DFT results

Crystal  System  Method  Remark  Result
low-cristobalite SiO2(101) carrying 4.9 single (Q³) SiOH groups per 100 Å²  reaction Mg-O-H* + LaCp3 → Mg-O-La(C5H5)2* + CpH (next cycle's ligand exchange; following O-H* + MgCp2 → O-Mg(C5H5)* + CpH and then O-Mg(C5H5)* + H2O → O-Mg(OH)* + CpH; the grafted Mg is bonded to two O and one OH of the surface), periodic cell with a 1.63 nm² cross section  r²SCAN+rVV10  this method missed its lab check on barriers; the reference surface relaxed to a lower form; the starting fragment isn't quite the equation's  Ea (from the adsorbed state) 0.45 eV; E(TS) − E(separated reactants) -1.01 eV; backward activation energy from the adsorbed product complex 0.46 eV; maximum rise in energy from any state to a later one on the full reaction and desorption profile 0.45 eV
clean Ge(111)-2×2 with adatoms  reaction InCl3(g) → InCl2* + Cl* (dissociative adsorption; InCl2 goes to the Ge rest atom and Cl to the Ge adatom) at an adatom and the nearest rest atom (bare Ge and bare Ge), 1.66 nm² cell  rev-vdW-DF2//r²SCAN+rVV10  r2SCAN+rVV10 missed its lab check on barriers; the saddle may be that of another motion  activation barrier from the adsorbed state 0.35 eV; apparent barrier referenced to separated reactants -1.51 eV; reverse activation energy 0.00 eV